Computed values

* Ta$_2$MnS$_5$ (Cmcm, orthorhombic): r2SCAN+rVV10 (remark: elastically unstable) D$_{calc}$ 5.83 g/cc
* YbFeON (Pca21): r2SCAN formation energy -1.6 eV atom⁻¹
* Al$_3$ZnMg$_3$Ge$_2$ (P$\bar{6}$2m, hexagonal): r2SCAN bulk elastic modulus 72 GPa
* IrRhFeV (I$\bar{4}$m2, tetragonal): r2SCAN Re(ε) at 633 nm 3.3, imaginary part of the relative permittivity at 633 nm 40
* Fe3RhPt12 (P4/mmm): r2SCAN average Bader charge of Fe 1.05 e, average Bader charge of Rh 0.27 e, average Bader charge of Pt -0.28 e
* MoNb$_3$Sr$_4$O$_{12}$ (Im$\bar{3}$m, cubic): r2SCAN mean combined spin moment of each Mo atom and the polarization it induces 1 Bohr magnetons
* Y2TiAlN (P4/mmm): r2SCAN Re(ε) at 633 nm 4.4, imaginary part of the relative permittivity at 633 nm 19
* CuBaSb (P6$_3$/mmc, hexagonal): r2SCAN+rVV10 bulk elastic modulus 51 GPa